{"formula": "F occupying the oxygen site in amorphous 2:1:1 In-Ga-Zn oxide", "case": "oxygen site, original nearest neighbors: Zn 1.97 Å, In 2.16 Å, In 2.18 Å, In 2.26 Å", "xc": "HISS", "remark": "a learned potential made the glass; not checked against measurements; one site in one model", "transition level (+/-) below E_c [eV]": -0.48}
{"formula": "O-site vacancy in a low-density amorphous InGaZnO4 model (5.53 g/cm³)", "case": "168-atom cell, configuration 6", "xc": "HSE06 (relaxed in HSE06)", "remark": "a learned potential made the glass; not checked against measurements; the RPA puts such levels lower in energy; corrected for the glass's own relaxation", "trap depth below E_C of the (+2/0) level, with the energetically preferred site taken for each charge [eV]": 0.12}
{"formula": "peroxide O-O bond arising from self-trapping of holes (net charge +2) in amorphous In-Ga-Zn-O with [In]:[Ga]:[Zn] = 2:1:3", "case": "on atoms within a few Å of an O site at the top of the valence band, originally bonded to Ga at 1.98 Å, Zn at 2.02 Å, In at 2.22 Å, In at 2.30 Å", "xc": "DFT-r2SCAN", "remark": "a learned potential made the glass; not checked against measurements, and a related check on crystals missed; one site in one model; the holes would rather be in the valence band", "transition level (2+/0) below E_c [eV]": 1.52, "transition level (2+/0) above E_v [eV]": -0.42}
{"formula": "missing oxygen atom in amorphous In-Ga oxide with an In-to-Ga atomic ratio of 3:1", "case": "sample-averaged", "xc": "HISS", "remark": "a learned potential made the glass; not checked against measurements; some of its traps are shallow in r2SCAN, and may ionise in a larger cell", "trap depth below E_C of the (+2/0) level, with the energetically preferred site taken for each charge [eV]": -0.24}